Simulation summary

At the r²SCAN+rVV10 level, the reaction GeH3Cl(g) → GeH3* + Cl* (dissociative adsorption) at two bonded surface atoms (bare Ge and bare Ge) on otherwise hydrogen-terminated Ge(110) surface (periodic surface cell, 1.36 nm²) shows a d(Ge-Ge) of the new bond, product of 2.43 Å and a new Cl-Ge bond length in the product of 2.21 Å.